{"formula": "a-InGaZnO4 (cooling rate 3 K/ps)", "case": "H atom (of a hydroxyl; nearest O at 1.021 and 1.56 Å; its O has Ga at 1.95 Å (which has 4 O), Zn at 2.05 Å (4 O), Zn at 2.11 Å (4 O)) at an O vacancy holding two H (charge +2; as one H on metal and a hydroxyl; the missing O was bonded to 2 In and 2 Zn; nearest metals In at 2.1 Å, In at 2.1 Å, Zn at 2.2 Å, Zn at 2.5 Å and Ga at 3.4 Å)", "xc": "LAK on r2SCAN geometries", "remark": "such values missed their lab check, which had only other elements; a learned potential made the glass", "²H quadrupole coupling C_Q (eQV_zz/h) [MHz]": 0.142, "asymmetry η_Q of the quadrupole coupling tensor": 0.06}